Computed values

Q: What does Boltzmann equation in r²SCAN give for CaBi4O9 (Cmc21, #36) (temperature: 300)?
A: The average κL (r2SCAN, 300 K) is 1.93 W/(m K), the worst-direction phonon thermal conductivity kph at room temperature (Boltzmann transport, r2SCAN) is 1.17 W/(m K), the ratio of largest to smallest principal lattice thermal conductivity at room temperature from the phonon Boltzmann equation at the r²SCAN level is 2.22, the mean phonon Γ/ω at room temperature (r2SCAN BTE) is 3.32 % and the off-diagonal fraction κOD/κL at room temperature (BTE, r2SCAN) is 21.57 %.

Q: What does r2SCAN meta-GGA give for BaMg4Ag (Pmma, #51)?
A: The modulus of rigidity is 14 GPa and the Young's modulus (Y) is 37 GPa.

Q: What does r2SCAN meta-GGA give for monazite-type lanthanum orthovanadate (temperature: 300)?
A: The r2SCAN-BTE phonon thermal conductivity at room temperature, maximised over all directions is 2.55 W/(m K), the r2SCAN-BTE orientationally averaged lattice thermal conductivity at room temperature in the isotopically pure limit is 2.21 W/(m K), the Γ_4ph/Γ_total of heat-carrying phonons at room temperature (r2SCAN, BTE) is 8.4 %, the phonon MFP at 50% of cumulative κL at room temperature from the Boltzmann transport equation with r2SCAN is 10.7 nm, the lattice thermal conductivity along the a axis at room temperature from the Boltzmann transport equation with r2SCAN is 1.94 W/(m K) and the b-axis lattice thermal conductivity at room temperature from the Boltzmann transport equation with r2SCAN is 2.14 W/(m K).

Task: estimate the r2SCAN meta-GGA result for AgCuZnSiTe4 (I-4).
Answer: bulk modulus 52 GPa

Q: What does r²SCAN+U give for La2ZnNiO6 (R-3)?
A: The modulus of rigidity is 62 GPa and the Young's modulus (Y) is 166 GPa.

Task: estimate the r²SCAN, harmonic result for InSn4Te5 (R-3m).
Answer: lowest Γ-point optical phonon frequency (r2SCAN, negative if imaginary) 34 cm-1, highest zone-centre mode frequency from r²SCAN, neglecting LO–TO splitting 130 cm-1, minimum r2SCAN phonon frequency at cell-doubling zone-boundary points (negative if imaginary) -37 cm-1, largest imaginary phonon frequency (r2SCAN, given as negative, 0 if none) -37 cm-1 and r²SCAN maximum phonon frequency ω_max 132 cm-1

Q: What does r2SCAN meta-GGA give for a (0001) slab of TlLaS2 (R-3m, #166)?
A: The VBM depth below vacuum is 4.83 eV.

Task: estimate the r²SCAN+rVV10 result for Gd3ScO6 (Cmc21) (remark: the magnetic order is undecided).
Answer: maximum on-site magnetic moment 6.86 μ_B, μ0M 0.00 T and magnetic energy difference ΔE = E_other − EFM (lowest-energy other order) -4 meV per magnetic atom

Task: estimate the HSE06 hybrid DFT result for ordered AgGaSe0.5S1.5 (C2, #5).
Answer: formation energy from the elements -0.62 eV/atom

Task: estimate the HSE06 hybrid DFT result for double perovskite barium magnesium tungstate (Fm-3m, #225).
Answer: calculated smallest direct gap 4.39 eV

Q: What does r2SCAN meta-GGA give for a (11-1) slab of ordered CuIn0.5Al0.5Se1.5S0.5 (P1, #1)?
A: The surface energy per unit area is 0.47 J/m².

Task: estimate the r2SCAN meta-GGA result for CdAl4As4S (Cm, #8) (temperature: 300, grain: 20).
Answer: r2SCAN-BTE phonon thermal conductivity at room temperature, maximised over all directions 15.37 W/(m K), r2SCAN-BTE orientationally averaged lattice thermal conductivity at room temperature in the isotopically pure limit 11.88 W/(m K), Γ_4ph/Γ_total of heat-carrying phonons at room temperature (r2SCAN, BTE) 12.4 %, phonon MFP at 50% of cumulative κL at room temperature from the Boltzmann transport equation with r2SCAN 178.2 nm, lattice thermal conductivity along the a axis at room temperature from the Boltzmann transport equation with r2SCAN 10.14 W/(m K) and b-axis lattice thermal conductivity at room temperature from the Boltzmann transport equation with r2SCAN 15.37 W/(m K)

Q: What does HSE06 hybrid DFT give for BaSrTa2O7 (Immm, #71)?
A: The lattice thermal conductivity along the most conductive direction at room temperature from the Boltzmann transport equation with HSE06 is 5.65 W/(m K).

Task: estimate the HSE06, of the electrons alone, at long wavelengths result for thallium(I) metavanadate (TlVO3) (Pbcm, #57).
Answer: linear birefringence 0.032 and refr. index 1.945

Task: estimate the r²SCAN+rVV10 result for Zr3ON (C2/m, #12) (spin polarization neglected).
Answer: formation energy from the elements -1.97 eV/atom

Task: estimate the r²SCAN+rVV10 result for Ca3Mg4Sn4 (Immm).
Answer: magnetic moment 0.00 μ_B/atom

Task: estimate the r²SCAN+U result for Fe7Ti3O15 (P-1, #2).
Answer: bulk modulus 194 GPa

Task: estimate the Boltzmann equation in r²SCAN+rVV10, with S's mass set to 127.6 result for ScTeS (Cmcm) (temperature: 300, mass of: S, mass: 127.6).
Answer: average phonon linewidth-to-frequency ratio at room temperature from the r2SCAN Boltzmann transport equation with the mass of one element modified 1.40 %, wave-like tunneling fraction of the lattice thermal conductivity at room temperature from the Boltzmann transport equation in r2SCAN with the mass of one element altered 1.07 %, Γ_4ph/Γ_total of heat-carrying phonons at room temperature (r2SCAN, BTE, mass of one element changed) 7.4 % and phonon MFP at 50% κL accumulation at room temperature from the r2SCAN BTE with the atomic mass of one element modified 27.9 nm

Task: estimate the strained cells' levels (r²SCAN, without spin-orbit coupling) result for Bi2Se3 (Pnma).
Answer: deformation potential Ξ of the conduction band 1.8 eV

Q: What does HSE06+D3 give for carbonyl sulphide (COS) (R3m, #160)?
A: The magnetic moment is 0.00 μ_B/atom.

Q: What does strained cells' levels (r²SCAN, without spin-orbit coupling) give for Ga2MoO6 (P42/mnm, #136)?
A: The deformation potential Ξ of the conduction band is 2.8 eV.

Task: estimate the DFT (PBEsol) result for a (102) slab of HfCuSiAs (P4/nmm, #129).
Answer: work function 4.24 eV

Q: What does r²SCAN+rVV10 give for Cu2ZnSnTe2Se2 (C2, #5)?
A: The bulk modulus is 60 GPa.

Q: What does Boltzmann equation in r²SCAN give for orthorhombic magnesium germanium nitride (Pna21, #33)?
A: The off-diagonal fraction κOD/κL at room temperature (BTE, r2SCAN) is 0.40 %, the lattice thermal conductivity anisotropy κ_max/κ_min at room temperature (r2SCAN) is 1.08, the minimum over directions of the r2SCAN lattice thermal conductivity (LTC) at room temperature is 62.58 W/(m K), the r2SCAN average phonon linewidth-to-frequency ratio at room temperature is 0.4 % and the orientation-averaged phonon thermal conductivity at room temperature from r²SCAN Boltzmann transport calculations is 65.40 W/(m K).